Computed values

We ran LDA on SrCuZn (P4/nmm) (remark: doubtful: it includes the strain energy of another functional's geometry) and found that its formation energy is -0.09 eV/atom.